We ran r2SCAN+rVV10 on Mo-doped monoclinic HfO₂ (P21/c) with 12.5% of cation sites doped and charge-compensating cation vacancies on 6.25% of cation sites (relaxed lattice parameters and positions (zero stress), one Hf₂₆Mo₄O₆₄ SQS, no configurational averaging) and found that its CN_eff(Mo) is 4.5, its average length of bonds to Mo is 1.853 angstrom, its CN_eff(Hf) is 6.6, its average length of bonds to Hf is 2.118 angstrom, its CN_eff(O) is 2.9 and its average length of bonds to O is 2.067 angstrom.